Calculated properties

[r2SCAN+rVV10] polar Pca2₁ HfO2 containing Er on 6.25% of cation sites together with compensating O-site vacancies on 1.56% of O sites, (001) film at 0% biaxial strain, one quasi-random Hf30Er2O63 cell, uniform polarization reversal with oxygen crossing the cation planes, through Pbcm (remark: 4f levels left out): volume per cation site (at the transition state) = 32.75 Å³, theoretical band gap (at the transition state) = 3.78 eV
[PBEsol on rescaled r2SCAN geometries] single C atom inserted into amorphous Ti35Al15N50, in one cell, at the most stable site, with nearby atoms Ti 1.95, Al 1.97, Ti 2.08, Ti 2.22, Ti 2.32, Ti 2.48 Å away, without zero-point energy (remark: not checked against measurements; the glass itself settled at a site, which makes this unsure; a learned potential made the glass): solution energy at the most stable site (per atom, from diamond) = -0.63 eV
[LAK ΔSCF on r2SCAN geometries] amorphous InGaZnO4 (cooled at 270 K/ps), In atom (with a share of the trapped electrons; neighbours O at 2.14, 2.20, 2.23 and 2.23 Å; nearest metal Zn at 2.58 Å; 1.97 Å from the defect) at an O vacancy with one H 3.0 Å away (charge -1; as H on metal; the missing O was bonded to 1 In, 1 Ga and 1 Zn; the metals nearest to the vacant site are Zn at 1.6 Å, In at 2.0 Å, Ga at 2.5 Å, Zn at 3.1 Å and Zn at 3.5 Å) (remark: not checked against measurements; a learned potential made the glass; it may ionize in a larger cell; metals trap two of the electrons, and in HSE06 such forms are almost never as stable as charge +1; includes a lasting rearrangement of the glass; without the cell's charged background, about 0.2 eV higher per unit of positive charge): core-level In 3d binding-energy shift (relative to its element's mean in the defect-free film) = -0.78 eV
[LC-ωPBE-D3(BJ)/SMD//B3LYP-D4] rupture of the Si–N bond of Si(NHSiH3)2(NH2)-NHSiH3 (a molecular model of silicon nitride) by the HF2⁻ anion together with the NH4⁺ cation in water, 3 further explicit waters, etchant at 1 mol/L, its parts already together, associative path (remark: this method missed its lab check; the change with temperature is unreliable; probably overstates the barrier, as another protonated group would leave first; ωB97M-V's Si-N barriers are far below those from measured etch rates): log10 of the Eyring rate per bond in s⁻¹ (80 °C, 1 mol/L of preassociated etchant) = 6.2